Simulation summary

r²SCAN run on ZrTaSi (I4/mmm), +4.5% shear strain between [001] and [100] finished: mean nearest-neighbor separation = 2.728 Å, shortest Si–X distance (X in the first shell) = 2.696 Å, longest Si–neighbour distance in the first coordination sphere = 2.816 Å
DFT-LDA run on BiSbAs2 (R3m), +1% uniaxial strain along [1-100], other dimensions held finished: lowest zone-center optical phonon frequency (negative if imaginary) = 49.75 1/cm